Simulation summary

[optB88-vdW//r²SCAN+rVV10] amorphous SiO2 with 4.1 OH per nm², reaction O-H* + Mo(NtBu)2(NMe2)2 → O-Mo(NtBu)2(NMe2)* + HNMe2 (Mo(NtBu)2(NMe2)2 = bis(tert-butylimido)bis(dimethylamido)molybdenum) at a full inhibitor layer of acetic acid (bound by AcOH + OH* → C2H3O2* + H2O; 3.4 per nm²), less one molecule per cell,, 1.45 nm² cell (remark: not checked against measurements; an unconfirmed saddle; one patch of a glass that a learned potential made; the slab has a lower form): transition-state energy (relative to the separated reactants) = -1.21 eV, activation barrier (from the adsorbed state) = 0.09 eV
[optB88-vdW//r²SCAN+rVV10] amorphous Si3N4 surface with 4.3 NH2 nm⁻² and 4.3 NH nm⁻², reaction [C2H4S2]H* + HfCl4 → [C2H4S2]HfCl3* + HCl at a full inhibitor layer of 1,2-ethanedithiol (bound by ethanedithiol + NH2* → C2H5S2* + NH3; 3.4 per nm²), less one molecule per cell,, 1.16 nm² cell (remark: not checked against measurements; a lower path may exist; its edge-sharing tetrahedra may be unusually reactive; one patch of a glass that a learned potential made; the reference layer relaxed to a lower form; the slab has a lower form): transition-state energy (relative to the separated reactants) = 0.12 eV, activation barrier (from the adsorbed state) = 1.36 eV
[rev-vdW-DF2//r²SCAN+rVV10] clean (0001) facet of Ru, reaction [C6H17N2Si]* + Ti(NMe2)4 → NMe2* + [C6H17N2Si]Ti(NMe2)3* (Ti(NMe2)4 = tetrakis(dimethylamido)titanium) at a full inhibitor layer of bis(dimethylamino)dimethylsilane (bound by SiMe2(NMe2)2 → SiC6H17N2* + ½ H2; 1.9 per nm²), less one molecule per cell,, 1.57 nm² cell (remark: not checked against measurements; from a constrained structure, not a true saddle): transition-state energy (relative to the separated reactants) = 1.60 eV, activation barrier (from the adsorbed state) = 2.60 eV